Calculated properties

- Li3AuSe2 (P42/mcm): HSE06 theoretical minimum direct band gap 3.38 eV
- ScFeMnO4 (Imma): HSE06 theoretical minimum direct band gap 2.43 eV, density 4.54 g/cc
- SeOCl2 (P-1): r2SCAN+D4 theoretical minimum direct band gap 3.04 eV
- RbCl3 (P6222): HSE06 theoretical minimum direct band gap 3.49 eV